Formula & Symmetry & System & Functional & Remark & Result \\
\hline
ordered ZnSe$_{0.5}$Te$_{0.5}$ & Pmc2$_{1}$ & ordering with Pm symmetry, 67% of pairs unlike & PBE+U & doubtful: it includes the strain energy of another functional's geometry & energy relative to the P3m1 order -11.91 meV/atom \\
YScAlN$_{3}$ & Imm2 & under uniaxial strain of +2.4% in the [001] direction & PET-OMAD-S (machine-learned potential) & - & volume 11.5 Å³/atom \\